{"formula": "W", "sg": "Im-3m", "case": "Re randomly substituted for W, c = 6.0/100 per lattice site", "xc": "GGA-PBEsol", "root-mean-square displacement of the atoms from their lattice sites [Å]": 0.01, "largest principal strain against the perfect crystal at equal volume (in any cell, uncertain by up to 2 points) [%]": 0.2}
{"formula": "AuAl2", "sg": "Fm-3m", "case": "Rh_Al defect", "xc": "optB86b-vdW on r2SCAN geometries", "remark": "not checked against measurements", "solution energy (against bulk Rh and bulk Al) [eV]": 1.06}
{"formula": "bare (10-10) surface of AlN", "case": "ordered monolayer of the phosphonic acid C11H23O3P (R-PO(OH)2 → RPO3H* + H*, R = undec-10-enyl, H* on a surface anion), areal density 2.59 nm⁻², 2-molecule supercell", "xc": "optB88-vdW on rev-vdW-DF2 geometries", "remark": "this kind of calculation missed its lab check; such changes were mostly too negative; protons moved, so the layer isn't quite the equation's product", "change in work function on coating (the step in the vacuum level, with no band bending) [eV]": 0.96}
{"formula": "hydroxyl-covered wurtzite-type ZnO(0001) bearing 5.6 bridge-bonded OH groups per square nanometer", "case": "surface O atom (bonded to Zn, and to Sn of the adsorbate; accepting an H bond from O; 0.5 Å above the adsorbate-free surface's top heavy atom) beside the adsorbed product of the step O-Sn(NMe2)3* + H2O → O-Sn(NMe2)2(OH)* + HNMe2 (earlier: Sn(NMe2)4 binds at O-H and loses NMe2 as HNMe2), surface coverage 0.92 nm⁻²", "xc": "HSE06 ΔSCF on r2SCAN+rVV10 geometries", "remark": "its lab check passed, but had no case like this; the slab has an unscreened polarization field; the slab's own field lowers the top's lines by roughly 0.2 eV against the substrate's; the product may have lower forms", "core-level O 1s binding energy (from the vacuum level of the adsorbate-free surface, calibrated to one measured line) [eV]": 532.09, "core-level O 1s binding-energy shift (relative to the substrate's own line) [eV]": -1.02}
{"formula": "gallium zinc oxide (amorphous, 1 Ga per 1 Zn)", "case": "Zn atom (bonded to 4 O; 2.90 Å from the defect) at interstitial H (charge +1; as a hydroxyl; nearest metals Ga at 2.4 Å, Ga at 2.4 Å, Zn at 2.5 Å, Zn at 2.6 Å and Zn at 2.9 Å)", "xc": "LAK on r2SCAN geometries", "remark": "such values missed their lab check; a learned potential made the glass", "quadrupole coupling C_Q of ⁶⁷Zn [MHz]": 26.9}
{"formula": "Rh(CO)2* dissociation into Rh(CO)* and CO* on Rh(100)", "xc": "harmonic transition-state theory on RPBE//rev-vdW-DF2", "remark": "an earlier saddle may be higher", "log10 of the forward rate constant in s⁻¹ (200 °C)": 8.5, "log10 of the forward rate constant in s⁻¹ (300 °C)": 9.2, "log10 of the forward rate constant in s⁻¹ (400 °C)": 9.6, "log10 of the backward rate constant in s⁻¹ (300 °C, per site at unit coverages)": 11.2}
{"formula": "CH3OH_ad on the ruthenium (0001) facet already bearing Cp ligands at a surface density of 1.3 nm⁻²", "case": "slab area 1.59 × 10⁻¹⁴ cm² per cell", "xc": "r2SCAN+rVV10//rev-vdW-DF2", "remark": "the same calculation in rev-vdW-DF2 missed its lab check on clean surfaces", "adsorption energy (negative if bound) [eV]": -0.83}
{"formula": "wurtzite CdSe", "case": "Au_Cd defect, under the most favourable growth conditions for the dopant, Δμ_Au = 0 eV and Δμ_Cd = -1.27 eV relative to the elemental phases", "xc": "r2SCAN+rVV10 with HSE06 band edges + a polaron self-interaction correction", "remark": "not checked against measurements", "formation energy with Fermi level at valence band top (charge 0) [eV]": 1.24, "formation energy with Fermi level in mid gap [eV]": 1.24}
{"formula": "amorphous In-Ga-Zn oxide (In:Ga:Zn = 1:3:6)", "case": "O atom (bonded to 4 Zn; 3.60 Å from the defect) at an O vacancy (charge +2; the missing O was bonded to 1 Ga and 3 Zn; nearest metals Zn at 2.0 Å, Zn at 2.1 Å, Zn at 2.1 Å, Ga at 2.5 Å and Zn at 3.2 Å)", "xc": "r²SCAN", "remark": "not checked against measurements; a learned potential made the glass; without the cell's charged background, about 0.2 eV higher per unit of positive charge; with the core hole its sign may differ", "initial-state O 1s binding-energy shift (relative to its element's mean in the defect-free film) [eV]": 0.34, "initial-state O 1s binding-energy shift (relative to the same atom without the defect) [eV]": -0.12}
{"formula": "aluminum (110) (clean starting surface, added fluorine coverage 26.7 nm⁻²)", "case": "recoil ejection of F from the surface, single trajectory, topmost F bonded to 2 Al atoms of the slab and given 9.202 eV of kinetic energy along the outward normal, 0.90 nm² supercell, T = 0 K", "xc": "r2SCAN molecular dynamics", "force pulling the F back (at 5.72 fs) [eV/Å]": 4.13, "force pulling the F back (at 12.21 fs) [eV/Å]": 3.94, "force pulling the F back (at 18.61 fs) [eV/Å]": 2.97, "force pulling the F back (at 27.78 fs) [eV/Å]": 1.80, "force pulling the F back (at 38.74 fs) [eV/Å]": 1.03, "force pulling the F back (at 49.13 fs) [eV/Å]": 0.55}
{"formula": "a 4-atom Rh cluster on bare IrO2(110)", "case": "unreacted with the surface", "xc": "RPBE", "remark": "the same calculation in r2SCAN+rVV10 missed its lab check; may include a change of the surface itself; the thin slab distorts", "energy of the heaped or upright form less the flat-lying form [eV]": 0.45}
{"formula": "HfZrO4", "sg": "Pc", "case": "Mg on Hf's site next to W on Hf's site, polar orthorhombic phase, Hf and Zr in alternate (001) planes, charge 0", "xc": "r²SCAN", "remark": "such values missed their lab check", "initial-state O 1s binding-energy shift from the perfect crystal (one atom 2.9 Å from the defect's centre) [eV]": -0.35, "initial-state O 1s binding-energy shift from the perfect crystal (one atom 3.0 Å from the defect's centre) [eV]": -0.33, "initial-state O 1s binding-energy shift from the perfect crystal (one atom 3.2 Å from the defect's centre) [eV]": 0.54, "initial-state O 1s binding-energy shift from the perfect crystal (one atom 3.7 Å from the defect's centre) [eV]": 0.86, "initial-state O 1s binding-energy shift from the perfect crystal (one atom 3.8 Å from the defect's centre) [eV]": -0.47, "initial-state O 1s binding-energy shift from the perfect crystal (one atom 3.9 Å from the defect's centre, the lower in value of 2 sorts there) [eV]": -0.03}
{"formula": "reaction Ti(CH3CH(CH2)O)* → Ti* + CH3CH(CH2)O* on Si/Ti-terminated C54-TiSi2(131) (axes a < b < c)", "xc": "harmonic transition-state theory on RPBE//rev-vdW-DF2", "log10 of the forward rate constant in s⁻¹ (200 °C)": 1.5, "log10 of the forward rate constant in s⁻¹ (300 °C)": 3.3, "log10 of the forward rate constant in s⁻¹ (400 °C)": 4.6, "log10 of the backward rate constant in s⁻¹ (300 °C, per site at unit coverages)": 10.3}
{"formula": "reaction CuI* → Cu* + I* on Al-terminated θ-CuAl2(001) precovered with 19.2 H per nm²", "case": "slab area 1.46 × 10⁻¹⁴ cm² per cell", "xc": "rev-vdW-DF2", "remark": "this method missed its lab check on clean surfaces' barriers; the layer rearranges into a higher form than its reference, and a lower one may exist; no saddle was found on the path", "energy of the proposed path's top above the adsorbed reactant [eV]": 0.65, "energy of the proposed path's top above the separately adsorbed products [eV]": 0.63, "energy of the proposed path's top relative to the gas-phase reactant [eV]": -2.70, "energy of the proposed path's top less that on the clean surface, both relative to the gas [eV]": 0.17}
{"formula": "zircon-type ZrSiO4", "case": "nearest-neighbor V_Si–V_O pair, charge -1, spin 1/2, about C1 symmetry, nucleus: Zr with 8 O at 1.92 to 2.38 Å, 4.51 Å from the atom with the most spin", "xc": "r2SCAN on HSE06 geometries", "remark": "this charge is never the stable one; the isotropic part is numerically unsure by about 3 MHz; the isotropic part lacks core polarization; in a test radical the isotropic part was over 25% off the all-electron value", "isotropic ⁹¹Zr hyperfine coupling a [MHz]": -5.78}
{"formula": "gas-phase silylation TS for Ti(CH3)Cl3 + Si2Cl6 → Ti(SiCl3)(CH3)Cl2 + SiCl4", "case": "via the spin-singlet route", "xc": "ωB97X-D3(BJ)", "Si-Cl distance (forming bond) [Å]": 2.14, "Si-Cl Mayer bond order (forming bond)": 0.91}
{"formula": "an N dangling bond (backed by two Al and one Ga) with added F near the interface of Si3N4 on the polar faces of Al0.25Ga0.75N", "case": "1.0 Å into the Al0.25Ga0.75N from interface 2, the N face, (000-1), of Al0.25Ga0.75N against Si3N4", "xc": "HISS", "remark": "one site in one model; the site was built around H, so may be tight; a lower structure may be missing; the passivant doesn't stay bonded at the defect; the defect moves or rebonds away from this site; its depth differs with its charge; not checked against measurements", "passivation reaction energy (negative if exothermic) exchanging atoms with F2 molecules (Fermi level at mid-gap of Al0.25Ga0.75N) [eV]": -2.23, "passivation reaction energy (negative if exothermic) from HF, releasing 1/2 H2 (Fermi level at mid-gap of Al0.25Ga0.75N) [eV]": 0.81}
{"formula": "La2Si2O7 in the amorphous state", "case": "reaction Si-O + CH3OH → Si-OCH3 + H-O of one molecule with one Si-O bond, transition structure for scission of a representative 1.66 Å bond in a 118° Si–O–Si bridge, target Si bound to 4 O, departing O to 2 Si", "xc": "r2SCAN+rVV10", "remark": "a learned potential made the glass; other bonds change too", "Bader charge of the attacked Si [e]": 3.21, "Bader charge of the leaving O [e]": -1.56, "Bader charge of the molecule's O [e]": -1.28, "Bader charge of the transferred H [e]": 0.65}
{"formula": "diamond(100)-(2×1), with one H on each dimer atom", "case": "etch step (*C)2(*CH)CH + HCl(g) → (*C)(*CH)CHCl + *CH (HCl breaking the C-C back bond), 1.01 nm² cell", "xc": "HSE06-D3(BJ)//r2SCAN+rVV10", "remark": "its k-points omit Γ, so the gap may be too wide", "calculated gap of the thin slab with its surface states (before the step) [eV]": 4.62, "highest occupied level of the slab (before the step, relative to vacuum) [eV]": -5.11, "lowest unoccupied level of the slab (before the step, relative to vacuum) [eV]": -0.49, "calculated gap of the thin slab with its surface states (at the transition state) [eV]": 3.00, "calculated gap of the thin slab with its surface states (with the products adsorbed) [eV]": 4.60}
{"formula": "α-Al2O3", "case": "In_Al defect, spin-polarized, total moment 1 μB at charge state -1 and 0 μB at charge state -2", "xc": "r²SCAN", "remark": "one charge is never the lowest (negative U); such values missed their lab check", "relaxation energy (charge -1, from the geometry of charge -2) [eV]": 1.40, "Huang Rhys factor (charge -1, from the geometry of charge -2)": 31, "effective phonon energy (charge -1, along the -1/-2 configuration coordinate) [meV]": 37, "relaxation energy (charge -2, from the geometry of charge -1) [eV]": 1.16, "Huang Rhys factor (charge -2, from the geometry of charge -1)": 25, "effective phonon energy (charge -2, along the -1/-2 configuration coordinate) [meV]": 36}
{"formula": "SiH2I2(ads) → SiH2I(ads) + I(ads) on TaSi2(10-12) (Si termination, Cl precoverage 9.2 nm⁻²)", "case": "slab area 1.53 × 10⁻¹⁴ cm² per cell", "xc": "optB88-vdW//rev-vdW-DF2", "remark": "the same calculation in rev-vdW-DF2 missed its lab check on clean surfaces' barriers; the layer has a lower arrangement that the search missed; the barrier may be too high, as the path starts above the reactants' lowest state; the surface itself rearranges; counts from the reactant's rearranged layer; the top may be too high, as its layer is in a higher form than the reactant's; may include a further rebuilding of the surface; the layer is metastable; DFT didn't follow the whole path", "energy of the transition state relative to the gas-phase reactant [eV]": 2.07}
{"formula": "wurtzite-structure AlN with 33.3% of its cation sites occupied by Y", "case": "(0001) thin film, in-plane biaxial strain 0%, one Al32Y16N48 quasirandom supercell, homogeneous ferroelectric switching along the path through the planar h-BN-like configuration", "xc": "HSE06 on r2SCAN+rVV10 geometries", "calculated band gap (at the transition state) [eV]": 2.76}
{"formula": "Al(CH3)2Cl(ads) → Al(CH3)2(ads) + Cl(ads) on Al3Ta(110) (Al termination, Br precoverage 7.2 nm⁻²)", "case": "slab area 1.4 × 10⁻¹⁴ cm² per cell", "xc": "harmonic transition-state theory on RPBE//rev-vdW-DF2", "remark": "the surface itself rearranges; the layer rearranges into a lower form than its reference; the layer has a lower arrangement that the search missed; counts from the reactant's rearranged layer; may include a further rebuilding of the surface; may be too fast, as any rise to the separated fragments isn't counted; the reactant is unbound in this method, so this means little", "log10 of the forward rate constant in s⁻¹ (200 °C)": 7.2, "log10 of the forward rate constant in s⁻¹ (300 °C)": 8.2, "log10 of the forward rate constant in s⁻¹ (400 °C)": 8.9}
{"formula": "ZB InP", "case": "Si_P defect, net charge 0, electron spin 1/2, roughly Cs local symmetry", "xc": "HSE06", "remark": "sensitive to the k-mesh", "net spin on all the In atoms [electrons]": 0.14, "net spin on all the P atoms [electrons]": 0.58, "net spin on all the Si atoms [electrons]": 0.28}
{"formula": "low-density amorphous SiO2", "case": "reaction Si-O + H2 → Si-H + H-O of one molecule with one Si-O bond, one site picked for a low-lying product, d(Si–O) = 1.64 Å, ∠Si–O–Si = 134°, attacked Si bound to 4 O, leaving O to 2 Si", "xc": "PBE0-D3(BJ) on r2SCAN+rVV10 geometries", "remark": "not checked against measurements; the glass is a bond-switching model", "energy of the molecule beside the bond before it reacts (relative to the free gas and the empty glass) [eV]": -0.13}
{"formula": "gaseous In(dmae)", "case": "name: (2-dimethylaminoethoxo)indium", "xc": "binary-encounter-Bethe (BEB) theory on G0W0 levels//ωB97X-D3(BJ)", "remark": "not checked against measurements", "electron energy at the peak of the ionization cross section [eV]": 76}
{"formula": "YAG (Y3Al5O12)", "case": "Ag_i defect", "xc": "G₀W₀@r2SCAN + r2SCAN relaxation energies", "remark": "a lower state may be missing; less sure for a partly filled d or f shell; an unsure finite-size correction; the host's gap may be too narrow; not converged with the cell's size; not checked against measurements", "transition level above valence band (+3/+2) [eV]": 1.14}
{"formula": "amorphous In-Ga-Zn oxide (In:Ga:Zn = 1:1:4)", "case": "In atom (bonded to 6 O; 3.96 Å from the defect) at an O vacancy holding one H (charge -1; as H on metal; the missing O was bonded to 1 Ga and 2 Zn; nearest metals Zn at 1.4 Å, Ga at 1.8 Å, Zn at 2.0 Å, Zn at 3.4 Å and In at 3.6 Å)", "xc": "LAK on r2SCAN geometries", "remark": "such values missed their lab check, which had only other elements; a learned potential made the glass; it may ionize in a larger cell; metals trap two of the electrons, and in HSE06 such forms are almost never as stable as charge +1", "quadrupole coupling C_Q of ¹¹⁵In [MHz]": 226}
{"formula": "surface decomposition of CH3CH(CH3)NH2* to CH3CH(CH3)NH* + H* on the Al termination of NiAl(100)", "xc": "harmonic transition-state theory on r2SCAN+rVV10//rev-vdW-DF2", "remark": "the same calculation in rev-vdW-DF2 missed its lab check on barriers", "log10 of the forward rate constant in s⁻¹ (200 °C)": 5.4, "log10 of the forward rate constant in s⁻¹ (300 °C)": 6.7, "log10 of the forward rate constant in s⁻¹ (400 °C)": 7.7, "log10 of the backward rate constant in s⁻¹ (300 °C, per site at unit coverages)": -3.3, "log10 of the reaction probability per collision from the gas (300 °C)": 0.0}
{"formula": "perovskite-structured NaTaO3", "case": "film orientation (110), biaxial strain -2%, space group Pnma (No. 62), pseudocubic frame with a ≤ b", "xc": "GGA-PBEsol", "remark": "not checked against measurements", "lattice constant a [Å]": 3.881, "lattice constant b [Å]": 3.881, "lattice constant c [Å]": 3.813, "volume per formula unit [Å³]": 57.38, "mean bond angle at the anions that join octahedra [degrees]": 155.3, "largest deviation of a cell angle from 90° [degrees]": 2.0}
{"formula": "Al8SbAs7", "sg": "F-43m", "case": "Si_Al defect, ordered alloy, 16e site, 3As+1Sb neighbours, mean bond 2.49 Å, μ_i set to the pure elemental phases", "xc": "rev-vdW-DF2 with HSE06 band edges", "remark": "not checked against measurements", "formation energy with Fermi level in mid gap [eV]": 0.97, "most stable charge with Fermi level in mid gap [e]": 1}
{"formula": "the gas-phase silylation ReF6 + Si2Cl6 → Re(SiCl3)F5 + SiCl3F", "xc": "ωB97X-D3(BJ)", "Re-Si distance (new bond in the first product) [Å]": 2.50, "Re-Si Mayer bond order (new bond in the first product)": 0.88, "Hirshfeld charge on the Re in the first product [e]": 0.72, "Si-F distance (new bond in the second product) [Å]": 1.58, "Si-F Mayer bond order (new bond in the second product)": 1.18, "Hirshfeld charge on the Si in the second product [e]": 0.42}